Computed values

| compound | case | theory | remark | ¹⁴N NQCC [MHz] | net spin within the atom's Voronoi cell [electrons] |
|---|---|---|---|---|---|
| AlN | Hf on the Al site adjacent to Hf on the Al site, charge 0, spin 1, about Cs symmetry, nucleus: N with 2 Al at 1.80 to 1.85 Å and 2 Hf at 2.06 Å, 2.06 Å from the atom with the most spin | r²SCAN on HSE06 geometries | the ground state is unsure | 0.54 | 0.122 |